r2SCAN on HSE06 geometries gives a niobium–zirconium defect pair (NbHf–ZrHf) in monoclinic HfO₂ (P2₁/c) (charge -1, spin 1, about C1 symmetry, nucleus: O with 3 Hf at 2.13 to 2.21 Å and 1 Nb at 2.22 Å, 2.22 Å from the atom with the most spin) (remark: in a test radical the isotropic part was over 25% off the all-electron value) a ¹⁷O hyperfine coupling (Axx + Ayy + Azz)/3 of -1.59 MHz and an anisotropic ¹⁷O hyperfine coupling constant b (A∥ = a + 2b) of -1.71 MHz.
DFT-HSE06 gives P on Ge's site next to a vacancy of Ge in diamond-cubic Ge (Fd-3m) (at the measured lattice, charge 0, spin 1/2, about Cs symmetry, nucleus: Ge with 4 Ge at 2.44 to 2.47 Å, 4.18 Å from the atom with the most spin, mean of 2 alike) (remark: probably depends on the cell's size; sensitive to the k-mesh) a spin density integrated over the atom's Voronoi cell of 0.039 electrons, a s-orbital spin population in the atom's PAW sphere of 0.002 electrons, a PAW-sphere p spin population of the atom of 0.022 electrons and a d-orbital spin population in the atom's PAW sphere of 0.001 electrons.
LAK on r2SCAN geometries predicts that an O atom (neighbours Zn at 1.96 Å (which has 3 O), Zn at 2.05 Å (4 O), In at 2.19 Å (5 O), In at 2.26 Å (5 O); 2.94 Å from the defect) at an O vacancy holding one H (charge 0; as H on metal; the missing O was bonded to 1 Ga and 3 Zn; nearest metals Zn at 1.5 Å, Zn at 1.9 Å, Zn at 2.3 Å, Ga at 2.5 Å and In at 3.6 Å) in amorphous 1:3:6 indium-gallium-zinc oxide (remark: a learned potential made the glass; it may ionize in a larger cell; this form is never the stable one in HSE06) has a s-orbital spin population in the atom's PAW sphere of 0.005 electrons and an atomic p spin population (PAW sphere) of 0.040 electrons.
harmonic transition-state theory on rev-vdW-DF2 predicts that cyclo[C(CH₃)CH₂CH₂CH₂CH]_ads → cyclo[C(CH₃)CH₂CH₂CHCH]_ads + H_ads at the iridium (100) surface (remark: this method missed its lab check on barriers) has a log10 of the rate constant of the forward reaction in s⁻¹ at 200 °C of 9.9, a log10 of the rate constant of the forward reaction in s⁻¹ at 300 °C of 10.4, a log10 of the rate constant of the forward reaction in s⁻¹ at 400 °C of 10.8, a common logarithm of the rate constant of the back reaction in s⁻¹ per site, at 300 °C and unit coverages of 5.4 and a log10 of the probability of reaction per surface impingement from the gas at 300 °C of 0.0.
DD-PBE0 predicts that hydrogen interstitial defect in a-Sn-Zn-O, Sn/Zn = 1/2 (site mean) (remark: a learned potential made the glass; not checked against measurements; only 6 of 18 sites gave a value; in r2SCAN it would probably ionise first at some sites) has an easiest single-hop barrier for conversion of metal-bound hydrogen to hydroxyl, charge state -1 of 0.90 eV.
r2SCAN+rVV10 predicts that the band of the umbrella of CH3 bonded to C (mixed with the scissor of CH2 bonded to C and two Ru; 2 modes per cell) at the reacting site after the step ZnEt2 → ZnEt* + Et* on O/Ru(0001) at θ = 1/4 ML, hcp hollow sites, (2×2) (simulation cell of 1.0 nm²) (remark: the product may have lower forms) has a weight of the assigned motion in the band of 67 %.
HSE06-D3(BJ)//r2SCAN+rVV10 gives the etch step CF3I(g) → CF3 (on 1 Si) + I (on 1 Si) (CF3I breaking its C-I bond) on clean Si(111)-(2×2) adatom–rest-atom surface (cell area 1.54 nm²) (remark: not checked against measurements) an intrinsic activation energy (relative to the adsorbed reactant) of 0.39 eV, an energy of the TS referenced to the separated reactants of -0.18 eV and an Ea,rev of 3.21 eV.
ωB97M-V//ωB97X-D3(BJ) gives the gas-phase reaction TaClI₄ + HCl → TaCl₂I₃ + HI (remark: this method missed its lab check on transition metals' reaction enthalpies) a ΔH_rxn at 298 K of -22.8 kJ mol⁻¹, a reaction Gibbs free energy (T = 100 °C, p = 1 bar) of -23.1 kJ mol⁻¹, a reaction Gibbs free energy (T = 200 °C, p = 1 bar) of -23.5 kJ mol⁻¹, a reaction Gibbs free energy (T = 300 °C, p = 1 bar) of -24.1 kJ mol⁻¹ and a reaction Gibbs free energy (T = 400 °C, p = 1 bar) of -24.7 kJ mol⁻¹.
transition-state theory with Eckart tunneling on ωB97M-V//ωB97X-D3(BJ) gives the gas-phase protolysis Mo(CH2CHCH2)Cp(CO)2 + H2O2 → Mo(OOH)Cp(CO)2 + CH3CHCH2 (remark: this method missed its lab check on rates; part of the path wasn't followed, so the barrier may be higher) a log10 of the per-collision reaction probability at 100 °C in the high-pressure limit of -17.7, a log10 of the per-collision reaction probability at 200 °C in the high-pressure limit of -15.1, a log10 of the per-collision reaction probability at 300 °C in the high-pressure limit of -13.3 and a log10 of the per-collision reaction probability at 400 °C in the high-pressure limit of -12.0.
r2SCAN on HSE06 geometries predicts that a lithium–vacancy defect pair (LiMg–VMg) in MgO (charge 0, spin 1/2, about C2v symmetry, nucleus: O with 1 O at 1.33 Å, 1 Li at 2.07 Å and 2 Mg at 2.32 Å, with the most spin, mean of 2 alike) has a spin density integrated over the atom's Voronoi cell of 0.446 electrons.
TASK gives O vacancy with added S near the amorphous SiO₂/amorphous InGaZnO₄ interface (z = 6.4 Å into amorphous InGaZnO₄, with z = 0 at interface 1) (remark: one site in one model; the glass itself may hold the carrier; the passivant doesn't stay bonded at the defect; includes a wider rearrangement of the stack; an unsure charge correction; the same calculation in HSE06 missed its lab check) a defect level (+6/+4) above EV of a-InGaZnO₄ of 0.78 eV.
HSE06 on r2SCAN geometries predicts that an O atom (bonded to 2 In and 1 Ga; 3.52 Å from the defect) at interstitial H (charge +1; as a hydroxyl; nearest metals Zn at 2.3 Å, Ga at 2.5 Å, In at 2.6 Å, In at 3.4 Å and In at 3.4 Å) in amorphous 4:1:1 indium-gallium-zinc oxide (remark: such values missed their lab check; a learned potential made the glass; includes a lasting rearrangement of the glass) has an electric quadrupole coupling constant C_Q of the O-17 nucleus of 4.75 MHz.
HSE06 on r2SCAN geometries gives C_Sb at the Al core of the 30° Shockley partial dislocation in cubic AlSb (F-43m) (Burgers vector 1/6⟨112⟩, line along ⟨110⟩, glide plane (111), core structure: glide set, with its core atoms paired along the line, one defect per 17.5 Å of line) (remark: not checked against measurements; includes the potential of a charged line, which depends on the cell) a (+1/-1) transition level above the bulk valence band maximum for the defect at the dislocation core of 0.69 eV.
DFT-r2SCAN predicts that layered hexagonal (held flat) Al0.75Sc0.25N with Ca on 8.33% of the cation sites and Hf on 8.33% of the cation sites (stress-free, one quasi-random Al28Sc12Hf4Ca4N48 cell) (remark: not checked against measurements) has a cell parameter a of 3.495 Å and a lattice parameter c of 4.374 Å.
DFT-r2SCAN gives interstitial O near the interface of amorphous HfO2 on amorphous InGaZnO4 (3.8 Å into the amorphous HfO2 from interface 1, bonded to 3 Hf at charge +2, bonded to 1 Ga + 2 Hf + 1 In at charge -2) (remark: one site in one model; a metastable level in HSE06; the defect moves or rebonds away from this site; its depth differs with its charge; the same calculation in HSE06 missed its lab check) a defect level (-1/-2) above EV of a-InGaZnO₄ of 0.35 eV.
HSE06 on r2SCAN geometries gives an Sn atom dissolved interstitially in amorphous TiO₂ (Fermi level at the middle of the band gap) (remark: not checked against measurements; a learned potential made the glass) a preferred charge state of 4 e.
rev-vdW-DF2 gives the reaction CH3O* → HCHO* + H* on Hf/N-terminated HfN(100) (remark: this method missed its lab check) a forward activation barrier from the adsorbed reactant of 1.43 eV.
DFT-PBEsol predicts that layered hexagonal GaN co-doped with 8.33 cat% Zn and 8.33 cat% Zr, held flat (epitaxially strained to the (0001) plane of the wurtzite phase at -2% biaxial strain, single Ga₄₀Zn₄Zr₄N₄₈ SQS) (remark: not checked against measurements) has an energy relative to the wurtzite film of 522.2 meV per formula unit.
HSE06 on r2SCAN geometries predicts that an O atom (bonded to 1 In and 2 Ga; to 2 In and 2 Ga without the defect; 3.16 Å from the defect) at two interstitial H from a split H2 (charge 0; as one H on metal and a hydroxyl; the metals nearest to either H are In at 1.7 Å, Ga at 2.5 Å, In at 2.7 Å, In at 2.8 Å and In at 3.0 Å) in In-Ga-O in the amorphous phase (In:Ga at. ratio 2:1) (remark: such values missed their lab check; a learned potential made the glass) has an electric quadrupole coupling constant C_Q of the O-17 nucleus of 5.34 MHz.
r2SCAN with semicore states predicts that an O atom (bonded to 4 Zn at 1.90 to 1.97 Å) in In-Zn-O in the amorphous phase (In:Zn at. ratio 1:5) (sample 5, generated by quenching, no defect introduced) (remark: such values missed their lab check; a learned potential made the glass) has an electric quadrupole coupling constant C_Q of the O-17 nucleus of 1.53 MHz.
r2SCAN+rVV10 gives a shorted capacitor of polar (Pca21) Hf0.5Zr0.5O2 (001) between Ti-ended TiN(111) electrodes (8 cation planes thick, ordered alloy, rock-salt TiN strained to fit the film, single domain, polarization counted from cubic fluorite, with Sn in place of all the outermost cations at its top interface, polarized toward the top interface) (remark: the same calculation in HSE06 missed its lab check; an interface reacted) an electron Schottky barrier height with polarization pointing away from the interface of 1.03 eV, an electron injection barrier at the electrode to which the polarization points of 1.76 eV, an EF − EV at the interface that the polarisation points away from of 3.62 eV and a hole barrier height for polarization directed toward the interface of 2.89 eV.
ωB97M-V/SMD//B3LYP-D4 predicts that the aqueous cleavage of the Nb-O bond of NbO(OH)2-ONbO(OH)2 (a cluster model of Nb2O5) by water (3 further explicit waters, in pure water, hydrolysis) (remark: this method missed its lab check; includes the metal's uptake of water; the metal may hold too few waters; forms with a further bridge, which can be much lower, were left out) has a free energy of the pre-reaction complex with respect to the isolated reactants at 25 °C of -39.5 kJ mol⁻¹, a transition-state Gibbs energy with respect to the separated reactants (Nb–O scission, 25 °C) of 2.9 kJ mol⁻¹ and a Gibbs free energy of the product complex relative to the separated reactants at 25 °C of -9.1 kJ mol⁻¹.
harmonic transition-state theory on optB88-vdW//rev-vdW-DF2 gives the reaction Mo(CH2CHCH2)Cp(CO)2* + O* → MoCp(CO)2* + CH2CH(CH2)O* on Mo(111) (remark: the same calculation in rev-vdW-DF2 missed its lab check on barriers; a lower path, on which other bonds change too, may exist; the barrier may be far too high, as the path may not begin at the reactant's lowest pose; only an estimate, as no saddle converged) a log10 k_fwd (s⁻¹ per site, unit coverages) at 200 °C of -0.8, a log10 k_fwd (s⁻¹ per site, unit coverages) at 300 °C of 1.8, a log10 k_fwd (s⁻¹ per site, unit coverages) at 400 °C of 3.6 and a common logarithm of the rate constant of the back reaction in s⁻¹ per site, at 300 °C and unit coverages of 7.2.
optB86b-vdW on r2SCAN geometries predicts that dissolved Mg in NbC (Fm-3m) (rich limits set by the pure elements or spontaneous vacancies, ignoring other compounds) (remark: not checked against measurements; this route is in doubt) has an activation energy for interstitial diffusion at equilibrium under Nb-rich conditions, referenced to the most stable site of 9.41 eV and an activation energy for interstitial diffusion at equilibrium under C-rich conditions, referenced to the most stable site of 9.54 eV.
r2SCAN on HSE06 geometries gives a magnesium–oxygen defect pair (MgGa–OP) in GaP (charge -1, spin 1/2, about Cs symmetry, nucleus: O with 2 Ga at 1.94 Å and 1 Mg at 2.00 Å, part of the defect, 2.89 Å from the atom with the most spin) (remark: in a test radical the isotropic part was over 25% off the all-electron value) a ¹⁷O hyperfine coupling (Axx + Ayy + Azz)/3 of -129 MHz and an anisotropic ¹⁷O hyperfine coupling constant b (A∥ = a + 2b) of -8.97 MHz.
HISS gives O_i defect in amorphous In-Ga-Zn oxide, cation ratio In:Ga:Zn = 3:1:1 (at a site where it rests at charge 0 as a peroxide ion, with O bonded to Zn at 2.00 Å, In at 2.19 Å, In at 2.21 Å, and O bonded to In at 2.33 Å, In at 2.42 Å, Zn at 2.50 Å, In at 2.55 Å) (remark: a learned potential made the glass; not checked against measurements, and a related check on crystals missed; a single hole may be bound too weakly; one site in one model; includes a lasting rearrangement of the glass) a (-/2-) CTL below the CBM of 1.32 eV and a (-/2-) CTL above the VBM of 1.69 eV.
DFT-r2SCAN predicts that gallium diffusion via vacancies in cubic OsAl (Pm-3m) (on the Os sublattice, in a pair with one Os vacancy) has a QB(Ga, TS) from Bader charge analysis of -0.36 e, a transition-state gallium magnetic moment of 0 Bohr magnetons, a V_rel (saddle point) of 5.2 Å^3, a shortest Ga–Al separation in the transition-state geometry of 2.65 Å and a shortest Ga–Os separation in the transition-state geometry of 2.80 Å.
r2SCAN ΔSCF on r2SCAN+rVV10 geometries gives a surface Co atom (bonded to 9 Co, and to C of the adsorbate; 0.1 Å above the adsorbate-free surface's top heavy atom; one of 3 alike) beside the adsorbed product of the step InMe3 → InMe2* + Me* on bare Co(0001) slab (θ = 1.19 nm⁻²) (remark: its lab check passed, but had no case like this; the product may have lower forms; about the mean of a spin-split line) an EB(Co 2p3/2) − EB(substrate Co 2p3/2) of -0.06 eV, an initial-state part of BE(Co 2p3/2) − BE(substrate Co 2p3/2) of -0.11 eV and a screening component of the substrate-referenced cobalt 2p3/2 binding-energy shift of 0.05 eV.
DD-PBE0 on HSE06 geometries gives a nitrogen–vacancy defect pair (NO–VO) in zircon (ZrSiO₄) (charge +2, spin 1/2, about Cs symmetry, nucleus: O with 1 Si at 1.63 Å and 2 Zr at 2.13 to 2.31 Å, 2.72 Å from the atom with the most spin, mean of 2 alike) a ¹⁷O hyperfine coupling (Axx + Ayy + Azz)/3 of -12.4 MHz, an anisotropic ¹⁷O hyperfine coupling constant b (A∥ = a + 2b) of -5.15 MHz, a ¹⁷O quadrupolar coupling constant CQ of -2.74 MHz and a spin density integrated over the atom's Voronoi cell of 0.029 electrons.
HSE06-D3(BJ)//r2SCAN+rVV10 with a ωB97M-V cluster correction predicts that the reaction Ge2H6(g) → GeH3* + GeH3* (dissociative adsorption; GeH3 goes to the Ge atom and GeH3 to the Ga atom) at the two atoms of one dimer (bare Ge and bare Ga) on Ge(001)-(2×1):H surface, apart from the reacting sites (surface supercell of 2.56 nm²) (remark: not checked against measurements) has an E_ads before reaction (negative = bound) of -0.66 eV.
r2SCAN-D4/SMD//B3LYP-D4 predicts that the oxidative attack of aqueous ClO⁻ on the Ge–Si bond of the Ge(SiH₃)₂(OH)–SiH₃ cluster model of SiGe (3 more waters included explicitly, 1 mol dm⁻³ etchant, oxidation proceeds stepwise) (remark: this method missed its lab check; the change with temperature is unreliable; only the oxidant's O transfer was searched, and its Cl transfer may be much faster; ωB97M-V's barriers for Ge and SiGe are far above those from measured etch rates) has a lg(k/s⁻¹) per bond from Eyring theory at 80 °C and c(etchant) = 1 mol/L of 6.0.
DFT-r2SCAN gives Nb migration by the vacancy mechanism in W2C (P-31m) (on W's site, paired with a vacancy of W) a Q_Bader(Nb), lowest-energy state of 1.34 e, a magnetic moment of the niobium atom in the minimum-energy configuration of 0 Bohr magnetons, a relaxation volume in the lowest-energy state of -2.0 Å^3 and a shortest Nb–C interatomic distance in the most stable configuration of 2.14 Å.